First-principles data

## Sr$_{4}$BiNTe (I4mm), temperature: 600, carriers: holes, doping: 19
phonons at Γ and the response to a field (r2SCAN+rVV10) results
ε$_{static}$ as supplied to AMSET: 17.6
effective polar phonon energy: 24 meV

## Sr$_{3}$Al$_{2}$Si$_{2}$ (Immm)
DFT-r2SCAN results
resistivity ρ at 300 K: 56 micro-ohm cm

## CaZn$_{7}$O$_{8}$ (P3m1)
HSE06 with spin-orbit coupling where it matters, at 300 K results
m*$_{DOS}$,e (HSE06): 0.27 mₑ

## BiCoTeO$_{6}$ (P$\bar{3}$1c)
DFT-r2SCAN results
E$_{f}$: -1.3 eV atom⁻¹

## TaNb$_{4}$C$_{4}$ (I4/m)
DFT-r2SCAN results
net magnetization: 0.0 μB/atom

## SrNi2P4 (Fddd), (115) surface, no spin
DFT-r2SCAN results
surface energy σ: 0.9 J/m^2

## Sc2Ti2O7 (C2/m)
DFT-HSE06 results
theoretical bandgap energy: 5.5 eV

## ordered CdTe$_{0.75}$S$_{0.25}$ (001) surface (Pmm2)
r2SCAN+rVV10 results
surface energy σ: 0.5 J/m^2

## CuMg$_{2}$GaS$_{4}$ (Pmn2$_{1}$)
B3LYP results
theoretical bandgap energy: 3.2 eV

## Rb$_{12}$Au$_{6}$O (R$\bar{3}$)
r2SCAN+rVV10 results
E$_{f}$: -0.3 eV atom⁻¹

## Pb$_{3}$TiO$_{5}$ (P2$_{1}$)
HSEsol results
average volume per atom: 18 Å³/atom

## Sr$_{3}$Ta$_{2}$O$_{8}$ (110) surface (C2/c)
DFT-r2SCAN results
surface energy σ: 0.6 J/m^2